Ag5Mg2Zn2 (space group P-6m2, #187)
functional: DFT-r2SCAN
per-atom electron population of the occupied Ag(4d) states: 9.9
occupied Ag 4d band center relative to the Fermi level: -5.21 eV
per-atom electron population of the occupied Zn(3d) states: 10
occupied Zn 3d band center relative to the Fermi level: -7.57 eV

La2ScRh3As4 (space group P-4m2)
functional: DFT-r2SCAN
per-atom electron population of the occupied Rh(4d) states: 8.3
occupied Rh 4d band center relative to the Fermi level: -2.66 eV
per-atom electron population of the occupied As(4s) states: 1.5
occupied As 4s band center relative to the Fermi level: -11.58 eV
per-atom electron population of the occupied As(4p) states: 3.5
occupied As 4p band center relative to the Fermi level: -3.81 eV

Al3Ga2Sr3 (space group P63/mmc, #194)
functional: DFT-r2SCAN
per-atom electron population of the occupied Ga(4s) states: 1.4
occupied Ga 4s band center relative to the Fermi level: -5.72 eV
per-atom electron population of the occupied Ga(4p) states: 2.9
occupied Ga 4p band center relative to the Fermi level: -1.80 eV
per-atom electron population of the occupied Al(3p) states: 2.4
occupied Al 3p band center relative to the Fermi level: -2.76 eV

LaScMg6 (space group P4/mmm)
functional: DFT-r2SCAN
per-atom electron population of the occupied La(5d) states: 3.4
occupied La 5d band center relative to the Fermi level: -1.01 eV
per-atom electron population of the occupied La(4f) states: 0.1
occupied La 4f band center relative to the Fermi level: -0.64 eV
per-atom electron population of the occupied Sc(3d) states: 2.1
occupied Sc 3d band center relative to the Fermi level: -0.79 eV

Sr4Zr3O10 (space group Pbca)
functional: DFT-r2SCAN
per-atom electron population of the occupied Zr(4d) states: 1.8
DOS-weighted average of E − E_VBM over occupied Zr 4d states: -2.55 eV
per-atom electron population of the occupied O(2p) states: 5.1
DOS-weighted average of E − E_VBM over occupied O 2p states: -1.43 eV

B2CuO6Sn (space group P-1, #2)
functional: r2SCAN+U
per-atom electron population of the occupied Cu(3d) states: 9.2
DOS-weighted average of E − E_VBM over occupied Cu 3d states: -3.18 eV
per-atom electron population of the occupied Sn(5s) states: 0.7
DOS-weighted average of E − E_VBM over occupied Sn 5s states: -7.52 eV
per-atom electron population of the occupied Sn(5p) states: 0.9
DOS-weighted average of E − E_VBM over occupied Sn 5p states: -5.07 eV

GaSrZn11 (space group C2/m, #12)
functional: DFT-r2SCAN
per-atom electron population of the occupied Zn(3d) states: 10
occupied Zn 3d band center relative to the Fermi level: -7.76 eV
per-atom electron population of the occupied Ga(4s) states: 1.6
occupied Ga 4s band center relative to the Fermi level: -6.97 eV
per-atom electron population of the occupied Ga(4p) states: 3.6
occupied Ga 4p band center relative to the Fermi level: -3.77 eV

Cu5Pd3 (space group Cmmm, #65)
functional: DFT-r2SCAN
per-atom electron population of the occupied Pd(4d) states: 9.5
occupied Pd 4d band center relative to the Fermi level: -2.73 eV
per-atom electron population of the occupied Cu(3d) states: 9.8
occupied Cu 3d band center relative to the Fermi level: -2.33 eV